{"compound": "RuPt2CuAl8", "space_group": "#89", "system": "iron atom occupying a platinum lattice site (next to 8 Al and 2 Cu), 1/8 substitution", "method": "GAM", "remark": "doubtful: the cells may differ in a second way, such as a distortion that only some of them made, so their differences needn't come from the stated change", "near-Fermi-level density of states (DOS, window half-width ≈ 0.4 eV) [states/eV per atom]": 0.400}
{"compound": "Ca2CdO3", "system": "(001) film, about 10 Å thick ({110} on the underlying cubic axes)", "method": "HSEsol", "valence band maximum below the vacuum level [eV]": 4.21}